Calculated properties

## SrMg9Pd3 (space group P-1), neutral Pd vacancy (next to 8 Mg and 2 Pd), 26-atom cell
vdW-DF-cx results
electronic density of states near the Fermi level (within about 0.4 eV): 0.469 states/eV per atom

## Hf$_{6}$VCN$_{6}$ (space group I4/mmm, no. 139), tungsten substituting for hafnium (site 3 of 3), dopant: W, 16.7%
MS-B86bl results
electronic density of states near the Fermi level (within about 0.4 eV): 0.418 states/eV per atom

## L12 MnNi$_{3}$, zinc substituting for manganese, 1 out of 8
HSE06 results
electronic density of states near the Fermi level (within about 0.4 eV): 0.354 states/eV per atom
spin polarization near E$_{F}$: -38.16 %
net spin magnetic moment per cell: 42.29 μB
largest local magnetic moment (spin contribution): 3.911 μB

## Ag4Cu (space group I4/mmm)
PBEsol results
electronic density of states near the Fermi level (within about 0.4 eV): 0.256 states/eV per atom